(dimethylamino)trimethylsilane adsorbed on methylated amorphous SiO2 (a model of SiOCH), with 2.8 Si-CH3 and 1.4 OH per nm² (1.45 nm² cell) was studied in transition-state theory on HSE06-D3(BJ)//r2SCAN+rVV10 (remark: not checked against measurements; one patch of a glass that a learned potential made; the slab may have a lower form), where its Arrhenius activation energy of molecular desorption (250 °C) equals 0.78 eV, its log10 of the rate constant of molecular desorption in s⁻¹ (150 °C) equals 8.8, its log10 of the rate constant of molecular desorption in s⁻¹ (250 °C) equals 10.6, its log10 of the rate constant of molecular desorption in s⁻¹ (350 °C) equals 11.8 and its log10 of the rate constant of molecular desorption in s⁻¹ (450 °C) equals 12.7.

Within PBEsol ΔSCF on r2SCAN+rVV10 geometries, a C atom (in C3H9Si; bonded to 3 H and Si; one of 3 alike) of the adsorbed product of the step S-H* + SiMe3(NMe2) → S-SiMe3* + HNMe2 on zinc-blende ZnS(110), with one H2S for each top Zn, a third of them split into SH and H (coverage 0.82 per nm²) (remark: not checked against measurements; the surface is metastable, as it has a lower form; the product may have lower forms) is found to have a core-level C 1s binding-energy shift (relative to C bonded to 3 H and Si in gaseous SiMe3(NMe2)) of -0.62 eV.

Within r2SCAN+rVV10, pseudomorphic Pd/Re(0001) (2 monolayers) is found to have a work function of 5.35 eV, a shortest distance from the first layer to substrate Re of 2.69 Å, a Bader charge per atom of the first layer of -0.12 e, a magnitude of the top layer's Hirshfeld spin moment per atom of 0.00 μB and a top layer's d-band centre relative to the Fermi level of -1.82 eV.

F in place of one Si atom 2.8 Å below the Si/Ti-terminated C54-TiSi2(131) surface (axes a < b < c) was studied in r2SCAN+rVV10 on rescaled rev-vdW-DF2 geometries (remark: the same calculation in rev-vdW-DF2 missed its lab check on pure metals), where its substitution energy (F taken from gaseous HF minus ½ H2, Si returned to solid Si) equals 1.72 eV and its segregation energy (from the like site 4.6 Å deep, negative if this site is favored) equals -0.12 eV.

Na at an interstitial site in zircon-type ZrSiO₄ was studied in G0W0 from r2SCAN + r2SCAN relaxation energies (remark: a lower state may be missing; the host's gap may be too narrow; the carriers probably lie mostly on the host's atoms; not converged with the cell's size; not checked against measurements), where its transition level above valence band (+1/0) equals 6.23 eV.

Within r2SCAN+rVV10, polar Pca2₁ HfO₂ with cation-site La and anion-site F fractions of 6.25% and 3.12% respectively (stress-free, one quasi-random Hf30La2O62F2 cell) (remark: not checked against measurements) is found to have a Hill bulk modulus of 215 GPa and a Hill shear modulus of 108 GPa.

Dissolved Pt in TiAl3 (I4/mmm) (rich limits set by the pure elements or spontaneous vacancies, ignoring other compounds) was studied in optB86b-vdW on r2SCAN geometries (remark: the same calculation in r2SCAN missed its lab check; this route is in doubt), where its equilibrium activation energy of diffusion by Al vacancies, from its most stable site (Ti-rich) equals 2.91 eV and its equilibrium activation energy of diffusion by Al vacancies, from its most stable site (Al-rich) equals 4.13 eV.

an isolated neutral Re–Bi atom pair (lowest electronic state found, spin-unrestricted) was studied in scalar-relativistic r2SCAN, where its expectation value of S² (0.45 Å apart) equals 1.54, its expectation value of S² (0.5 Å apart) equals 2.00, its expectation value of S² (0.6 Å apart) equals 0.00, its expectation value of S² (0.7 Å apart) equals 0.00, its expectation value of S² (0.8 Å apart) equals 0.00 and its expectation value of S² (0.9 Å apart) equals 0.00.

An O atom (bonded to 1 In, 1 Ga and 2 Zn at 1.90 to 2.22 Å) in amorphous InGaZnO_x (In/Ga/Zn molar ratio 2/3/1) (defect-free, quenched sample 2) was studied in r2SCAN with semicore states (remark: such values missed their lab check; a learned potential made the glass), where its quadrupole coupling C_Q of ¹⁷O equals 1.72 MHz.

the gas-phase dissociative electron attachment e⁻ + HfBr(NMe2)3 → Hf(NMe2)3 + Br⁻ was studied in ωB97M-V//ωB97X-D3(BJ) (remark: not checked against measurements), where its thermochemical threshold energy at 0 K equals 1.78 eV.

Within RPBE, Ir/Ir(111), single adatom at a B-type step with alternating Ir and Sb edge atoms (remark: the same calculation in r2SCAN+rVV10 missed its lab check on barriers; the adatom is metastable, as it's lower once it enters or rearranges the surface; the added element's arrangement is assumed) is found to have a hopping barrier on the upper terrace of 0.321 eV, a hopping barrier along the step's foot of 0.741 eV, a barrier for descending the step by a hop, from its upper edge of 0.954 eV, a Ehrlich-Schwoebel barrier by a hop (descent saddle less terrace saddle) of 0.590 eV, a barrier for descending the step by exchange, from its upper edge of 0.532 eV and a Ehrlich-Schwoebel barrier by exchange (descent saddle less terrace saddle) of 0.167 eV.

Within r2SCAN-D4//ωB97X-D3(BJ), the ReOCl + O⁻ channel of DEA to gaseous ReO₂Cl (remark: not checked against measurements) is found to have a thermochemical threshold energy at 0 K of 5.52 eV.

Within hybrid DFT (HSE06), C at an interstitial site in indium(III) phosphide is found to have a distance from the C atom to its nearest neighbour, P (charge +2) of 1.60 Å, a distance from the C atom to its nearest neighbour, P (charge +1) of 1.75 Å and a distance from the C atom to its nearest neighbour, P (charge 0) of 1.70 Å.

an isolated pair of neutral Mn and Hg atoms (lowest electronic state found, spin-unrestricted) was studied in scalar-relativistic LDA (remark: unlike r2SCAN's), where its net number of unpaired spins (1.5 Å apart) equals 3 and its net number of unpaired spins (1.6 Å apart) equals 3.

Within HSE06-D3//r2SCAN+rVV10, SiH3(NMe2) adsorbed on aminated monoclinic HfO2(001), with 3.8 bridging NH2 and 3.8 bridging OH per nm² (coverage 0.95 per nm², intact) (remark: not checked against measurements; the surface is metastable, as it has a lower form) is found to have an adsorption energy (negative if bound) of -0.70 eV.

Within rev-vdW-DF2, CCCC adsorbed on the (101̄2) facet of TaSi₂ with Si as the terminating layer is found to have a shortest bond from adsorbate C to surface Si of 1.81 Å, a shortest bond from adsorbate C to surface Ta of 2.23 Å and a longest C-C bond length within the adsorbate of 1.48 Å.